Formula, Space group, Case, experiment, Method, Remark, Result
GaInMn2La6S14, "P3, trigonal", -, -, r²SCAN+rVV10, not the ground state, formation enthalpy -2.0 eV per atom
Zr3SSe5, P31m, "sheet, 2 layers", -, r²SCAN+D3(BJ), -, conduction band minimum below the vacuum level 5.2 eV
ordered Cd0.6Hg0.4Se, "R3m, rhombohedral", "(11-20) slab, 4.3 Å slab", -, PBEsol, -, conduction band minimum below the vacuum level 4.0 eV
GaScY, "P4/nmm, tetragonal", -, -, SCAN+rVV10, -, DOS within ~0.4 eV of EF 1.111 states/eV per atom
Sc2Co6B, Fm-3m, "neutral Co-on-Sc antisite, 36-atom cell, from the pure elements", -, PBEsol, "doubtful: the cells may be in different spin or electronic states, so their differences needn't come from the stated change", defect formation enthalpy ΔHf 1.6 eV
GaFrSSe, "P-1, triclinic", "(100) slab, 5.5 Å slab", -, PBEsol, -, conduction band minimum below the vacuum level 2.3 eV
Ag9Cu3Sn4, Pm, "Pb substituting for Sn (site 4 of 4), 1 in 8", -, HSE06, doubtful: it includes the strain energy of another functional's geometry, substitutional energy 0.3 eV
AgAsS, "Pnma, orthorhombic", "neutral arsenic-on-sulfur antisite defect, relative to the pure elements, supercell of 48 atoms", -, PET-MAD-S 1.6 (machine-learned potential), -, defect formation enthalpy ΔHf 1.2 eV
PtCaBa, "P4/nmm, tetragonal", "(100) slab, 4.7 Å slab", -, HSE06, doubtful, DOS within ~0.2 eV of EF 0.525 states/eV per atom
Cr3Ni3C2N2, Cm, -, -, AM05, doubtful: it includes the strain energy of another functional's geometry, formation enthalpy 0.0 eV per atom
PdPt2Ta, "Pmmn, orthorhombic", -, -, PBEsol, -, "DOS within ~0.2 eV of EF 0.429 states/eV per atom; shear modulus (VRH average) 103.0 GPa; polycrystalline Young's modulus (Hill) 275.0 GPa; Poisson's ratio (Voigt–Reuss–Hill average) 0.334; speed of sound (longitudinal, polycrystalline) 4.730 km/s; transverse sound velocity vt of the polycrystalline aggregate 2.360 km/s"
Ba2Mg2Ga, C2/c, "(010) surface, 11.1 Å film", -, HISS, doubtful: it includes the strain energy of another functional's geometry, specific surface energy 0.6 J/m2
Hf5ScN6, "C2/m, monoclinic", "neutral scandium-on-hafnium antisite defect (site 1 of 3), supercell of 36 atoms", -, r²SCAN, -, "avg. 1NN radial relaxation around the defect (+ outward, − inward) 0.005 angstrom; maximum change in position of a host atom 0.020 angstrom"
2H-TaLiS2, -, -, -, r²SCAN, -, unit-cell edge length a 3.348 angstrom; c 12.90 angstrom
PbMgS2, "C2/m, monoclinic", "(100) slab, 14.0 Å slab", -, r²SCAN+rVV10, -, ionization potential 4.5 eV
AuScBaTe3, "Cmcm, orthorhombic", "(110) slab, 8.3 Å slab", -, HSE06, -, conduction band minimum below the vacuum level 3.1 eV
ordered ZrSe0.5Te1.5, "P-3m1, trigonal", "two-dimensional (2D) nanosheet, 1-layer-thick film", -, r²SCAN+D3(BJ), -, cleavage energy 0.4 J/m2
Nb2TaSiC4, "P3m1, trigonal", "substitutional boron impurity at the carbon site (next to 3 Nb and 1 Si), site fraction 1/16", -, r²SCAN-L, -, substitutional energy 0.6 eV
Ga7PSb6, "P1, triclinic", "neutral missing gallium atom (site 6 of 7), relative to the pure elements, supercell of 28 atoms", -, PBEsol, -, defect formation enthalpy ΔHf 1.9 eV
Sc4P3Te, "P6_3/mmc, hexagonal", "neutral missing phosphorus atom (site 1 of 2), supercell of 48 atoms", -, PBEsol, -, DOS within ~0.4 eV of EF 0.328 states/eV per atom
SnTiZrS6, -, "substitutional bromine impurity at the sulfur site (site 1 of 2) in a sheet, site fraction 1/24", -, TM, -, maximum spin magnetic moment on a single atom 0.129 Bohr magnetons
PdPt3Hf2, "P4mm, tetragonal", "(110) slab, 7.2 Å slab", -, HSE06, -, calculated Eg 0.0 eV
Sr7H12Br2, "P-6, hexagonal", "substitutional chlorine impurity at the bromine site (15-fold site), site fraction 1/6", -, vdW-DF3-opt1, -, calculated largest energy gap near the Fermi level 3.717 eV; calculated HOMO-LUMO energy gap ΔEHL 3.717 eV
VPd, P4/nmm, "(100) surface, 9.2 Å film", -, PBEsol+SOC, -, work function Φ 4.2 eV
AuTlSe, "C2/m, monoclinic", "substitutional chlorine impurity at the selenium site, site fraction 1/12", -, HSE06, "doubtful: the average over energy may be far from the value at the Fermi level itself, and can even change the other way", DOS within ~0.4 eV of EF 0.100 states/eV per atom
CuPdHf, "P4/mmm, tetragonal", "(110) slab, 4.7 Å slab", -, PBEsol, -, work function Φ 4.2 eV
KNaAl2Si2, P4mm, "Ga substituting for Al, 1 in 16", -, PBEsol, -, calculated HOMO-LUMO energy gap ΔEHL 0.000 eV
CaAuSb, P63mc, "(10-10) surface, 4.0 Å film", -, SG4, -, ionization potential 3.4 eV
Hf4IrRh3As4, P-43m, -, -, LDA, -, directionally averaged hole effective mass (harmonic mean) 0.219 m_e; enthalpy of mixing ΔH_mix from the F-43m end members HfRhAs and HfIrAs 0.301 meV per atom
chalcopyrite copper aluminum sulfide, "I-42d, tetragonal", -, "band gap = 3.5 eV (chalcopyrite, direct)", DD-RSH-CAM, -, calculated largest energy gap near the Fermi level 3.950 eV; calculated HOMO-LUMO energy gap ΔEHL 3.950 eV
cubic perovskite strontium metasilicate, -, -, -, HSE12s, -, calculated largest energy gap near the Fermi level 5.074 eV; calculated HOMO-LUMO energy gap ΔEHL 5.074 eV
Ta3V, Fm-3m, "(110) surface, 6.8 Å film", -, r²SCAN, -, DOS within ~0.2 eV of EF 1.367 states/eV per atom